Crystal, Space group, Case, Method, Average nearest-neighbor distance ⟨d_NN⟩ [Å], Slab thickness d between the centres of the outermost atoms [Å], Minimum nearest-neighbour distance [Å]
CoB, "Pnma, orthorhombic", "(100) surface, 5.1 Å thick", GGA-PBEsol, 1.902, 4.006, 1.810
ReNbSi4, "C2/m, monoclinic", "(100) surface, 7.9 Å thick", GGA-PBE, 2.549, 6.701, 2.490